Calculated properties

compound, space group, functional, electron effective mass mn* (density of states) [m0], effective density of states for electrons at T = 300 K [cm⁻³], energy difference between the first and second conduction bands [eV], effective hole mass [m0], effective hole mass for density of states calculations [m0], NV (300 K) [cm⁻³]
ZnGa₂Po₄, "P4̄2m, #111", r2SCAN+rVV10, 0.044, 2.3e+17, 0.41, 0.51, 1.9, 6.7e+19